crystal  space group  functional  result
Sr2HgPBi  No. 11  MACE-MPA-0 (machine-learned potential)  GH 15.23 GPa; Young's modulus (Voigt–Reuss–Hill average) 39.29 GPa; polycrystalline Poisson's ratio ν (Hill average) 0.290; polycrystalline P-wave velocity 2.914 km/s; aggregate shear-wave velocity VS 1.586 km/s; elastic-constant Debye temperature TD 162.9 K
FeCo7  Pmmm  PET-OMat-S (machine-learned potential)  volume per atom 11.0 A^3/atom